Calculations on ordered Sn₀.₅Si₀.₅O₂ (I4₁/a) with DFT (PBEsol) yield a low-frequency dielectric constant of 18.
Calculations on Hf1 La1 Nb1 O6 (P3̄1c) (+1% biaxial strain in the (0001) plane, other dimensions held) with r2SCAN+D3(BJ)-ATM yield a low-frequency dielectric constant of 32.
Calculations on RbAsS2 (Cc) (+1% biaxial strain in the (010) plane) with DFT (PBEsol) yield a low-frequency dielectric constant of 8.
Calculations on Bi1 Cs2 Li4 Sb1 (Pmm2) with DFT (PBEsol) (remark: doubtful) yield a low-frequency dielectric constant of 12.
Calculations on Ag1 K1 O2 (C2/c) (+1.5% biaxial strain in the (001) plane) with DFT (PBEsol) yield a low-frequency dielectric constant of 7.
With DFT (PBEsol), we obtain for ordered PtI₀.₅Br₁.₅ (P1) (-3% biaxial strain in the (001) plane) (remark: doubtful) a low-frequency dielectric constant of 10.
Calculations on Cd2 Cs2 S4 Sr1 (C2/m) with DFT (r2SCAN) yield a low-frequency dielectric constant of 10.
With DFT (r2SCAN), we obtain for In1 Rb2 S4 Sc1 (P3̄m1) a low-frequency dielectric constant of 13.
With DFT (r2SCAN), we obtain for CdMg2Se3 (Immm) a low-frequency dielectric constant of 23.
Calculations on Cu3 S1 Se2 Ta1 Te1 (Cm) with DFT (PBEsol) yield a low-frequency dielectric constant of 8.
Calculations on Al1 Ir1 Li2 O4 (P2/m) (-2% biaxial strain in the (100) plane) with DFT (r2SCAN) yield a low-frequency dielectric constant of 15.
With DFT (r2SCAN), we obtain for Ba1 C2 Mg1 O6 (R3̄) a low-frequency dielectric constant of 10.
With DFT (r2SCAN), we obtain for Al2 N5 P1 Si2 Sr2 (P1) a low-frequency dielectric constant of 14.
Calculations on cesium nitrate (Pmmn) (-1% biaxial strain in the (100) plane) with DFT (PBEsol) yield a low-frequency dielectric constant of 7. In the lab, unstrained CsNO3 (phase not stated) shows a static permittivity of 9.4 (in the basal plane, 298 K, at 500 kHz).
With DFT (PBEsol), we obtain for yttrium niobate (P2/c) a low-frequency dielectric constant of 17.
With DFT (r2SCAN), we obtain for Ca1 O6 Sc2 Ti1 (R3̄) a low-frequency dielectric constant of 21.